Computed values

GeSb2Te4 (R3m), sheet, 1 layer by DFT-LDA (remark: doubtful) → EA 4.28 eV
NbTi3C4 (Pmmm) by AM05 → mean density of states in a window of roughly ±0.4 eV centred on E_F 0.245 states/eV per atom
KO4I (I41/a), (001) surface, 13.0 Å film by PBE0@PBE → calculated band gap 5.30 eV
Hf6Al2CN (C2/m) by DFT (PBEsol) → calculated band gap 0.00 eV
Nb2Cr2CN (P21/m), neutral H interstitial, 24-atom cell by DFT-LDA → mean density of states in a window of roughly ±0.4 eV centred on E_F 0.437 states/eV per atom
tetragonal ZrO2, (100) surface, d_slab = 3.6 Å by DFT (PBE) → EA 2.66 eV [lab value: ZrO2 (phase not stated): electron affinity = 2.07 eV]
B20 MnGe, (001) surface, d_slab = 4.7 Å by rSCAN (remark: doubtful: it includes the strain energy of another functional's geometry) → surface energy 1.06 J/m²
w-BN, (10-10) surface, d_slab = 4.4 Å by DFT (PBE) → mean distance to the closest neighbouring atom 1.424 Å, slab thickness between the outermost nuclei 4.019 Å, shortest nearest-neighbor distance 1.424 Å